Computed values

According to r²SCAN, the chalcopyrite As2BeGe(110) surface (top layer As, then BeGe) has a surface energy of 0.93 J/m2.
According to r²SCAN, the Pd5Se(001) surface (C2/m, monoclinic) (top layer half a layer of Se, then Pd) has a surface energy of 1.07 J/m2.
According to r²SCAN, the CoPd5(131) surface (Cmmm, orthorhombic) (top layer CoPd5, then CoPd5) has a surface energy of 1.55 J/m2.
According to r²SCAN, the Ca2INaO6(010) surface (P21/c, monoclinic) (top layer O, then O) has a surface energy of 1.02 J/m2.
At the r²SCAN level, the Ag3Ge3P6Sn2(100) surface (I-43m, cubic) (top layer half a layer of Ge, then 2 Sn) shows a surface energy of 0.94 J/m2.
According to r2SCAN+U, the Ba2La2NiO12Te2(0001) surface (R-3, rhombohedral) (top layer Ba, then 3 O) has a surface energy of 0.51 J/m2.
At the r2SCAN+rVV10 level, the AuK5P2(10-11) surface (P63/mmc, hexagonal) (top layer K, then K, K and KP) shows a surface energy of 0.37 J/m2.
According to r2SCAN+U, the Ba2MnO8P2(001) surface (P21/c, monoclinic) (top layer O, then Ba and PO2) has a surface energy of 0.56 J/m2.
According to r2SCAN+U, the CrCs2F10H4(001) surface (P21/c, monoclinic) (top layer half a layer of F, then H, half a layer of F and Cs) has a surface energy of 0.17 J/m2.
According to r²SCAN, the As2BaCu4(0001) surface (R-3m, rhombohedral) (top layer Cu, then Cu and As) has a surface energy of 0.84 J/m2.
According to r²SCAN, a (01-11)-oriented surface of low quartz (silica) (top layer O, then Si) has a surface energy of 1.14 J/m2. In the lab, SiO2 (quartz, P3121) shows a mean surface energy of 0.78 J/m² (powder).
At the r²SCAN level, a (110)-oriented surface of damiaoite (In2Pt) (top layer half a layer of In2Pt, then In2Pt) shows a surface energy of 1.01 J/m2.